| Crystal | Case | Theory | Remark | log10 of the pseudo-first-order Eyring rate constant per bond in s⁻¹ at 80 °C and 1 mol/L etchant |
|---|---|---|---|---|
| germanium–fluorine bond scission in Ge(OH)3-F on reaction with HF2⁻ under aqueous conditions | 3 further explicit waters, etchant at 1 mol/L, associative path | PBE0-D3(BJ)/SMD//B3LYP-D4 | this method missed its lab check; the change with temperature is unreliable | 8.5 |